First-principles data

When tetragonal Al3NiCoRu (P4mm, no. 99) ((001) plane strained biaxially by +2%, remaining dimensions unchanged) is calculated with r2SCAN meta-GGA (remark: doubtful), the bare c-axis plasma frequency ω_p,c is 3.424 eV.
We ran r2SCAN meta-GGA on tetragonal Zr4Lu (I4/m, no. 87) (at the lattice parameters of ScZr4) (remark: doubtful) and found that its bare c-axis plasma frequency ω_p,c is 4.825 eV and its ρλ along the c-axis is 8.089 10⁻¹⁶ Ω m².
When SrCuZnGa (R3m) is calculated with DFT (PBEsol) (remark: doubtful), the bare c-axis plasma frequency ω_p,c is 3.412 eV and the ρλ along the c-axis is 24.02 10⁻¹⁶ Ω m².
When tetragonal PdZr2Hf (P4/mmm, no. 123) is calculated with r2SCAN meta-GGA (remark: doubtful), the bare c-axis plasma frequency ω_p,c is 3.608 eV and the ρλ along the c-axis is 14.28 10⁻¹⁶ Ω m².